DFT results

| compound | space group | system | functional | result |
|---|---|---|---|---|
| WMo$_{2}$MnB$_{4}$ | No. 38 | - | r²SCAN | R at λ = 450 nm 52 %; R at λ = 550 nm 58 %; R at λ = 633 nm 58 %; R at λ = 650 nm 58 % |
| NaPuMoO$_{4}$(SeO$_{4}$) | No. 82 | - | r2SCAN shifted to the HSE06 gap | ordinary index n$_{o}$ at 589 nm (E ⊥ c) 2.00; n (E ∥ c, λ = 589 nm) 2.04 |
| MnPt$_{3}$ | No. 194 | - | r²SCAN | ⟨V$_{Bader}$⟩(Mn) 9.6 Å3; ⟨V$_{Bader}$⟩(Pt) 16.9 Å3 |
| ZrCuIn | No. 63 | - | r²SCAN | second-order elastic constant C$_{44}$ 52.8 GPa; second-order elastic constant C$_{55}$ 58.4 GPa; second-order elastic constant C$_{66}$ 74.8 GPa |
| Mn2NbV3(PO4)6 | P1 | - | r2SCAN+U | second-order elastic constant C$_{24}$ -5.7 GPa; second-order elastic constant C$_{25}$ 0.9 GPa; second-order elastic constant C$_{26}$ 16.0 GPa; second-order elastic constant C$_{34}$ -7.6 GPa; second-order elastic constant C$_{35}$ 9.8 GPa; second-order elastic constant C$_{36}$ 6.5 GPa |
| Sr2NiAs3 | Fmmm | - | r²SCAN | ρλ product along the least favorable axis 110 ×10⁻¹⁶ Ω m² |
| Cs$_{3}$La$_{2}$NpSe$_{6}$ | No. 12 | - | r2SCAN+rVV10 | average Cs Bader charge 0.77 e; average La Bader charge 1.85 e; average Np Bader charge 1.82 e; average Se Bader charge -1.31 e |
| Sc$_{4}$Mg$_{3}$Ga | No. 123 | - | r²SCAN | ρλ product along the least favorable axis 29.1 ×10⁻¹⁶ Ω m²; spin polarisation of the current 2 % |
| Y$_{3}$Fe$_{8}$Ni | No. 166 | - | r²SCAN | shortest Fe–Fe bond length 2.47 Å; d$_{NN}$(Fe–Ni) 2.58 Å; d$_{NN}$(Y–Fe) 2.97 Å |
| CaAu$_{4}$Zn$_{6}$ | No. 187 | - | r²SCAN | interband ε$_{2}$ at 3 eV 4.6; interband ε$_{2}$ at 5 eV 5.2 |
| EuZn13 | Fm-3c | 151Eu Mössbauer spectrum | r²SCAN | isomer shift at Eu nuclei (EuF$_{3}$ standard) -11.6 mm/s; Eu Mössbauer quadrupole coupling constant e²qQ 0.00 mm/s |
| CsKUF$_{6}$ | No. 149 | - | r2SCAN+U | m*$_{DOS}$ (electrons) 38 m_0; CB effective density of states at room temperature 5.8e+21 cm^-3; energy of the next same-spin conduction band above the lowest conduction band 0.00 eV; energy of the opposite-spin conduction band minimum above the CBM 0.57 eV; hole density-of-states effective mass 28 m_0; effective density of states in the valence band at room temperature 3.7e+21 cm^-3 |
| Ta$_{12}$V | No. 166 | - | r²SCAN | calculated bandgap energy 0.0 eV |
| CsK2TaPo4 | I-42m | - | HSE06 | calculated bandgap energy 1.6 eV |
| Zr$_{2}$RhGe | No. 26 | - | r²SCAN | Ge 4p orbital occupancy per atom 3.1; normalized first moment of the occupied Ge 4p projected density of states about E$_{F}$ -3.20 eV |
| Cs$_{5}$AgO$_{2}$Se | No. 123 | - | r2SCAN+rVV10 | rate of change of the band gap with pressure -20.3 meV/GPa; calculated ∂E$_{g}$/∂(ln V) 0.46 eV; calculated hydrostatic deformation potential of the lowest direct gap (dE/d ln V) -0.56 eV; hydrostatic bulk modulus 22.6 GPa |